{"compound": "clean In₀.₅Ga₀.₅As(110) surface", "system": "etch step *AsH + HCl(g) → Cl (on 1 In) + *AsH-H (HCl splitting its H-Cl bond; once the site has reacted with 1 HCl), supercell cross-section 1.46 nm²", "method": "r2SCAN+rVV10", "remark": "the alloy is an ordered stand-in", "final-state length of the newly formed As–H bond [Å]": 1.52}